formula; space group; functional; result
CMo2; No. 162; DFT-r2SCAN; "elongation of the Wulff shape 1.03; equilibrium morphology flatness 1; percentage area of the main crystallographic form in the equilibrium habit 44 %; mean surface energy of the equilibrium morphology 2.70 J m⁻²; E_f of a 5 nm nanoparticle 0.154 eV atom⁻¹; particle sphericity from the Wulff construction 0.94"
BMoTa; No. 63; DFT-r2SCAN; "elongation of the Wulff shape 1; equilibrium morphology flatness 1.04; percentage area of the main crystallographic form in the equilibrium habit 32 %; mean surface energy of the equilibrium morphology 3.36 J m⁻²; E_f of a 5 nm nanoparticle -0.264 eV atom⁻¹; particle sphericity from the Wulff construction 0.96"
Ca4CrFe3O10; No. 14; r²SCAN+U; "elongation of the Wulff shape 1.143; equilibrium morphology flatness 1.02; percentage area of the main crystallographic form in the equilibrium habit 23 %; mean surface energy of the equilibrium morphology 1.35 J m⁻²; E_f of a 5 nm nanoparticle -2.408 eV atom⁻¹"
CuLa2Pt3Si4; No. 115; DFT-r2SCAN; "elongation of the Wulff shape 1; equilibrium morphology flatness 1.013; percentage area of the main crystallographic form in the equilibrium habit 39 %; mean surface energy of the equilibrium morphology 1.35 J m⁻²; E_f of a 5 nm nanoparticle -0.869 eV atom⁻¹; particle sphericity from the Wulff construction 0.95"
CuHgInTe3; Cm; r²SCAN+rVV10; "elongation of the Wulff shape 1.12; equilibrium morphology flatness 1.02; mean surface energy of the equilibrium morphology 0.41 J m⁻²; E_f of a 5 nm nanoparticle -0.169 eV atom⁻¹; particle sphericity from the Wulff construction 0.93"
CsS8Ti4; No. 166; DFT-r2SCAN; "elongation of the Wulff shape 1; equilibrium morphology flatness 2.17; percentage area of the main crystallographic form in the equilibrium habit 34 %; mean surface energy of the equilibrium morphology 0.259 J m⁻²; E_f of a 5 nm nanoparticle -1.552 eV atom⁻¹; particle sphericity from the Wulff construction 0.85"
Y5Tl3; P63/mcm; DFT-r2SCAN; "elongation of the Wulff shape 1; equilibrium morphology flatness 1.2; percentage area of the main crystallographic form in the equilibrium habit 24 %; mean surface energy of the equilibrium morphology 1.06 J m⁻²; E_f of a 5 nm nanoparticle -0.229 eV atom⁻¹; particle sphericity from the Wulff construction 0.97"
Ag3Cl8In; No. 12; r²SCAN+rVV10; "elongation of the Wulff shape 1.17; equilibrium morphology flatness 2.11; percentage area of the main crystallographic form in the equilibrium habit 46 %; mean surface energy of the equilibrium morphology 0.20 J m⁻²; E_f of a 5 nm nanoparticle -0.830 eV atom⁻¹; particle sphericity from the Wulff construction 0.82"
BaO5Sr4; No. 12; DFT-r2SCAN; "elongation of the Wulff shape 1.011; equilibrium morphology flatness 1; percentage area of the main crystallographic form in the equilibrium habit 67 %; mean surface energy of the equilibrium morphology 0.55 J m⁻²; E_f of a 5 nm nanoparticle -2.832 eV atom⁻¹; particle sphericity from the Wulff construction 0.81"
Dy2MgSi2; P4/mbm; DFT-r2SCAN; "elongation of the Wulff shape 1.11; equilibrium morphology flatness 1; percentage area of the main crystallographic form in the equilibrium habit 39 %; mean surface energy of the equilibrium morphology 1.39 J m⁻²; E_f of a 5 nm nanoparticle -0.554 eV atom⁻¹; particle sphericity from the Wulff construction 0.95"
GeSi2Se6; C2/c; r²SCAN+rVV10; "elongation of the Wulff shape 1.19; equilibrium morphology flatness 1.4; mean surface energy of the equilibrium morphology 0.42 J m⁻²; E_f of a 5 nm nanoparticle -0.291 eV atom⁻¹; particle sphericity from the Wulff construction 0.90"
MgHf3O; Cmcm; DFT-r2SCAN; "elongation of the Wulff shape 1.09; equilibrium morphology flatness 1.024; percentage area of the main crystallographic form in the equilibrium habit 31 %; mean surface energy of the equilibrium morphology 1.67 J m⁻²; E_f of a 5 nm nanoparticle -0.784 eV atom⁻¹; particle sphericity from the Wulff construction 0.95"
Ni2AlO4; Fd-3m; DFT-r2SCAN; "elongation of the Wulff shape 1; equilibrium morphology flatness 1; mean surface energy of the equilibrium morphology 1.323 J m⁻²; E_f of a 5 nm nanoparticle -1.753 eV atom⁻¹"
Cu3GeS4; No. 121; r²SCAN+rVV10; "elongation of the Wulff shape 1.04; equilibrium morphology flatness 1; mean surface energy of the equilibrium morphology 0.755 J m⁻²; E_f of a 5 nm nanoparticle -0.326 eV atom⁻¹; particle sphericity from the Wulff construction 0.96"
Nb5O9Sr2; No. 123; DFT-r2SCAN; "elongation of the Wulff shape 1; equilibrium morphology flatness 1.153; percentage area of the main crystallographic form in the equilibrium habit 41 %; mean surface energy of the equilibrium morphology 1.37 J m⁻²; E_f of a 5 nm nanoparticle -2.641 eV atom⁻¹; particle sphericity from the Wulff construction 0.89"
CuGaTe4Zn2; No. 121; r²SCAN+rVV10; "elongation of the Wulff shape 1.03; equilibrium morphology flatness 1; percentage area of the main crystallographic form in the equilibrium habit 60 %; mean surface energy of the equilibrium morphology 0.49 J m⁻²; E_f of a 5 nm nanoparticle -0.313 eV atom⁻¹; particle sphericity from the Wulff construction 0.913"
CeCoGe; P4/nmm; DFT-r2SCAN; "elongation of the Wulff shape 1; equilibrium morphology flatness 2.046; percentage area of the main crystallographic form in the equilibrium habit 51 %; mean surface energy of the equilibrium morphology 0.85 J m⁻²; E_f of a 5 nm nanoparticle -0.430 eV atom⁻¹"
Sc2AsS; R-3m; r²SCAN+rVV10; "elongation of the Wulff shape 1; equilibrium morphology flatness 1; percentage area of the main crystallographic form in the equilibrium habit 100 %; mean surface energy of the equilibrium morphology 0.84 J m⁻²; E_f of a 5 nm nanoparticle -1.754 eV atom⁻¹; particle sphericity from the Wulff construction 0.81"
MnPd7; No. 225; DFT-r2SCAN; "elongation of the Wulff shape 1; equilibrium morphology flatness 1; percentage area of the main crystallographic form in the equilibrium habit 55 %; mean surface energy of the equilibrium morphology 1.64 J m⁻²; E_f of a 5 nm nanoparticle -0.005 eV atom⁻¹; particle sphericity from the Wulff construction 0.95"
Cu4Mg8Y; No. 139; r²SCAN+rVV10; "elongation of the Wulff shape 1; equilibrium morphology flatness 1; percentage area of the main crystallographic form in the equilibrium habit 22 %; mean surface energy of the equilibrium morphology 1.159 J m⁻²; E_f of a 5 nm nanoparticle 0.088 eV atom⁻¹; particle sphericity from the Wulff construction 0.98"
quadruple perovskite Cu3Fe4LaO12; -; DFT-r2SCAN; "elongation of the Wulff shape 1; equilibrium morphology flatness 1; mean surface energy of the equilibrium morphology 1.072 J m⁻²; E_f of a 5 nm nanoparticle -1.496 eV atom⁻¹"
Pd4PbSnBi2; Cm; r²SCAN+rVV10; "elongation of the Wulff shape 1.04; equilibrium morphology flatness 1.14; percentage area of the main crystallographic form in the equilibrium habit 47 %; mean surface energy of the equilibrium morphology 0.849 J m⁻²; E_f of a 5 nm nanoparticle -0.190 eV atom⁻¹; particle sphericity from the Wulff construction 0.90"
1T-S2Zr; -; r²SCAN+D4; "elongation of the Wulff shape 1; equilibrium morphology flatness 5.74; percentage area of the main crystallographic form in the equilibrium habit 72 %; mean surface energy of the equilibrium morphology 0.27 J m⁻²; E_f of a 5 nm nanoparticle -1.725 eV atom⁻¹; particle sphericity from the Wulff construction 0.59"
AlFe14V; No. 65; DFT-r2SCAN; "elongation of the Wulff shape 1.02; equilibrium morphology flatness 1.01; mean surface energy of the equilibrium morphology 2.519 J m⁻²; E_f of a 5 nm nanoparticle 0.156 eV atom⁻¹; particle sphericity from the Wulff construction 0.97"